1. ordered In₀.₇₅Ga₀.₂₅Te (Pm, no. 6), 2D sheet, 1 layer: PBEsol+D3(BJ) (remark: doubtful) ionization potential (IP) 5.45 eV
2. Ge₂Sb₂Te₅ (Cm, no. 8), (010) slab, 6.1 Å film: HSE06 ionization potential (IP) 4.82 eV